{"formula": "low-density a-InGaZnO4 (ρ = 5.24 g/cm³)", "case": "O atom (neighbours Ga at 1.89 Å (which has 4 O), In at 2.12 Å (3 O), In at 2.15 Å (5 O); 3.39 Å from the defect) at an O vacancy (charge 0; the missing O was bonded to 2 In and 2 Zn; nearest metals In at 1.5 Å, Zn at 2.3 Å, In at 2.3 Å, Zn at 3.3 Å and Ga at 3.4 Å), broadening = 1 eV, energy calibrated to expt. ZnO peak", "xc": "r2SCAN with half a core hole", "remark": "such values missed their lab check; a learned potential made the glass", "E_onset (O K-edge, σ = 0.25 Mb) [eV]": 530.92, "center of gravity of the O K-edge absorption from 528 to 548 eV [eV]": 538.26, "E_peak (O K-edge XAS, peak 1 of 3) [eV]": 533.2, "energy of the 2nd of 3 maxima in the oxygen K-edge X-ray absorption spectrum [eV]": 536.8, "energy of the 3rd of 3 peaks in the O K-edge XAS spectrum [eV]": 542.0}
{"formula": "α-Al2O3", "sg": "R-3c", "case": "In on Al's site, charge +1, spin 1/2, about C1 symmetry, nucleus: Al with 6 O at 1.82 to 1.96 Å, 1.95 Å from the atom with the most spin", "xc": "PBEsol on HSE06 geometries", "remark": "the isotropic part lacks core polarization", "isotropic component of the aluminum-27 hyperfine interaction [MHz]": -8.13, "²⁷Al anisotropic hyperfine constant b (A∥ = a + 2b) [MHz]": 0.49}
{"formula": "Ga2O3 (amorphous)", "case": "Ga atom (bonded to 4 O; to 5 O without the defect; 3.19 Å from the defect) at interstitial H (charge -1; as H on metal; nearest metals Ga at 1.7 Å, Ga at 1.8 Å, Ga at 2.6 Å, Ga at 3.2 Å and Ga at 3.4 Å)", "xc": "r2SCAN", "remark": "not checked against measurements; a learned potential made the glass; usually not the lowest form at this charge; without the cell's charged background, about 0.2 eV higher per unit of positive charge; with the core hole its sign may differ", "initial-state chemical shift of the Ga 1s binding energy from its mean in the defect-free film [eV]": 0.04, "initial-state Ga 1s core-level shift (CLS) from the same atom's binding energy in the pristine structure [eV]": -0.06}
{"formula": "OH-terminated α-cristobalite SiO2(101) bearing 4.9 single Si–OH groups per square nanometer", "case": "C atom (in C2H7HfO2S; bonded to 3 H and O; one of 2 alike) of the adsorbed product of the step O-Hf(OMe)3* + H2S → O-Hf(OMe)2(SH)* + MeOH (earlier: Hf(OMe)4 monomer binds at O-H and loses OMe as MeOH), adsorption density 0.61 nm⁻²", "xc": "r2SCAN on r2SCAN+rVV10 geometries", "remark": "the product may have lower forms", "initial-state Bader charge of C (no core hole) [e]": 0.57, "Bader charge of C with the core hole (hole charge included) [e]": -0.55, "Bader electrons gained by the adsorbate upon core-hole creation (overestimates the charge transfer)": 0.09}
{"formula": "Σ9 (221)[1-10] symmetric tilt grain boundary in fluorite NiSi2", "xc": "LAK + Landauer transport", "remark": "the same calculation in r2SCAN missed its lab check on pure metals' clean boundaries", "specific resistance [fΩ m²]": 2.66, "mean electron reflection probability [%]": 59.0, "Landauer conductance divided by cross-sectional area [×10¹⁵ S/m²]": 0.2223}
{"formula": "HF attack on Ga(OH)2(H2O)–OIn(OH)2(H2O) with rupture of the Ga–O bond in aqueous solution (molecular model of indium, gallium, zinc or tin oxides such as IGZO or ITO)", "case": "3 added explicit waters, c(etchant) = 1 mol/L, via initial addition of the new group to the metal", "xc": "ωB97M-V/SMD//B3LYP-D4", "remark": "this method missed its lab check; includes the metal's uptake of water; the metal may hold too few waters; forms with a further bridge, which can be much lower, were left out", "relative electronic energy of the pre-reactive complex (separated reactants set to zero) [kJ/mol]": -137.1, "electronic energy of the first transition state (Ga-F bond formation) relative to the separated reactants [kJ/mol]": -112.3, "reaction intermediate electronic energy (bond not yet cleaved, incoming non-water group coordinated to the metal, zero at infinitely separated reactants) [kJ/mol]": -135.5, "electronic energy of the gallium–oxygen bond cleavage transition state (TS2) referenced to the infinitely separated reactants [kJ/mol]": -106.9, "electronic energy of the post-reaction complex with respect to the separated reactants [kJ/mol]": -114.0}
{"formula": "amorphous HfO2 with 6.7 OH per nm²", "case": "Cl atom (in Cl3Si; bonded to Si; one of 3 alike) of reacted SiCl4 (split into Cl3Si (on O) and Cl (on Hf)), coverage 0.84 per nm²", "xc": "r2SCAN+rVV10", "remark": "one small patch, and a learned potential made the glass; other products may be lower", "bond length d(Cl-Si) [Å]": 2.05, "vertical position with respect to the top non-H surface atom prior to adsorption [Å]": 1.8}
{"formula": "amorphous-phase AlF3", "case": "reaction Al(acac)* + F* + Sn(acac)2(g) → Al(acac)2* + SnF(acac)(g) at a top Al atom (originally bonded to 5 F), 1.39 nm² supercell", "xc": "RPBE//r2SCAN+rVV10", "remark": "not checked against measurements; crowded by its periodic images; one site of one small amorphous model", "energy of reaction for ligand uptake [eV]": 0.07}
{"formula": "clean Si(100)-p(2×2) with buckled dimers", "case": "F atom (bonded to Si of the surface) of reacted BF3 (split into BF2 (on Si) and F (on Si)), adsorption density 0.85 nm⁻²", "xc": "r2SCAN+rVV10", "remark": "other products may be lower", "d(F–Si_surf) [Å]": 1.61, "vertical position with respect to the top non-H surface atom prior to adsorption [Å]": 1.2}
{"formula": "dissociation of adsorbed C2H6 into 2 adsorbed CH3 on the Si/Ti-terminated Ti5Si3(0001) surface", "xc": "harmonic transition-state theory on RPBE//rev-vdW-DF2", "remark": "the program warned about an electronic state; its magnetic state may differ from rev-vdW-DF2's; the reactant is unbound in this method, so this means little", "decadic logarithm of the forward rate coefficient in s⁻¹ at 200 °C": -6.3, "decadic logarithm of the forward rate coefficient in s⁻¹ at 300 °C": -3.0, "decadic logarithm of the forward rate coefficient in s⁻¹ at 400 °C": -0.7}
{"formula": "amorphous 2:1:1 indium-gallium-zinc oxide", "case": "O atom (bonded to 2 In, 1 Ga and 2 Zn; to 2 In, 1 Ga and 1 Zn without the defect; 1.79 Å from the defect) at an O vacancy (charge +2; the missing O was bonded to 1 In, 1 Ga and 2 Zn; nearest metals Zn at 1.9 Å, Ga at 2.0 Å, In at 2.0 Å, Zn at 2.7 Å and Zn at 3.7 Å)", "xc": "HSE06 on r2SCAN geometries", "remark": "such values missed their lab check; a learned potential made the glass; includes a lasting rearrangement of the glass", "C_Q(¹⁷O) [MHz]": -3.83}
{"formula": "CCHCHCHCCHC adsorbed on the Rh(211) surface", "xc": "r2SCAN+rVV10//rev-vdW-DF2", "remark": "the same calculation in rev-vdW-DF2 missed its lab check; the slab's lower magnetic state isn't used", "ΔE_form (ref. CH4(g) and H2(g)) [eV]": 7.00}
{"formula": "the gas-phase dissociative ionization e⁻ + WHF3 → WHF2⁺ + F + 2 e⁻", "xc": "CCSD(T)//ωB97X-D3(BJ)", "remark": "not checked against measurements", "thermochemical threshold E_th(0 K) [eV]": 13.71}
{"formula": "the gas-phase ion-pair formation e⁻ + PCl2(OtBu) → PCl2⁻ + OtBu⁺ (rearranged) + e⁻", "xc": "B2GP-PLYP-D3(BJ)//ωB97X-D3(BJ)", "remark": "not checked against measurements", "thermochemical threshold E_th(0 K) [eV]": 8.00}
{"formula": "gas-phase ion-pair formation e⁻ + AlEtCl → AlCl⁻ + C2H5⁺ + e⁻", "xc": "ωB97M-V//ωB97X-D3(BJ)", "remark": "not checked against measurements", "thermochemical threshold E_th(0 K) [eV]": 9.08}
{"formula": "Al(N(CH3)2)3* + TiF4* → Al(N(CH3)2)3F* + TiF3* on the Al-terminated γ-TiAl(110) surface", "xc": "r2SCAN+rVV10//rev-vdW-DF2", "remark": "the same calculation in rev-vdW-DF2 missed its lab check; the slab's lower magnetic state isn't used", "E_act vs. separately adsorbed reactants [eV]": 1.32}